At the r2SCAN with half a core hole level, an O atom (neighbours Ga at 1.84 Å (which has 4 O), Ga at 1.91 Å (5 O), Ga at 2.03 Å (5 O)) in gallium zinc oxide (amorphous, 5 Ga per 1 Zn) (defect-free, melt-quenched sample 4, broadened by 1 eV, energy scale aligned to the experimental peak of ZnO) (remark: not checked against measurements; a learned potential made the glass) shows a peak cross-section of the O K-edge absorption (1st of 2 peaks) of 1.56 Mb and a peak cross-section of the O K-edge absorption (2nd of 2 peaks) of 0.74 Mb.
At the r2SCAN on r2SCAN+rVV10 geometries level, a Ga atom (in C2H6Ga; bonded to 2 C, and to 2 N of the surface) of the adsorbed product of the step N-H* + GaMe3 → N-GaMe2* + CH4 on TiN(111), with a full layer of NH in the places of the next N (coverage 1.08 per nm²) (remark: an idealized termination; the product may have lower forms) shows a Bader charge of Ga (ground state) of 1.42 e.